Calculated properties

Calculations on Al2 Ca1 O16 Si6 in P1 with DFT-r2SCAN (remark: without LO-TO splitting) yield a highest optical phonon frequency at Γ of 1204 cm-1.

Calculations on NaGaO$_{2}$ (sodium metagallate) in R$\bar{3}$m with r2SCANh (remark: without LO-TO splitting) yield a highest optical phonon frequency at Γ of 593 cm-1.

With DFT-r2SCAN, we obtain for Ca4 O5 Zn1 in I4 (remark: without LO-TO splitting) a highest optical phonon frequency at Γ of 454 cm-1.

With DFT-r2SCAN, we obtain for BiCoTeO6 in P-31c (remark: without LO-TO splitting) a highest optical phonon frequency at Γ of 711 cm-1.